Simulation summary

According to DFT (PBEsol), Fe2RuCd (Fm-3m) has a net moment of 1.62 μB/atom. At the SevenNet-l3i5 (machine-learned potential) level, niobium vanadium arsenide (Nb3V3As2) (R32) (uniaxial strain ∥ [11-20]: +1.6%) shows a volume of 15.5 Å³/atom. According to DFT (PBE), lithium iron oxide (Li2FeO2) (P-3m1) has a density of states within about 0.2 eV of the Fermi level of 0.336 states/eV per atom, a spin polarisation near the Fermi level of -100 % and a largest spin moment on one atom of 3.413 μB. According to r2SCAN meta-GGA, beta-Li2SO4 (P21/c) (remark: doubtful) has a hole mass (harmonic mean over directions) of 6.537 m_e.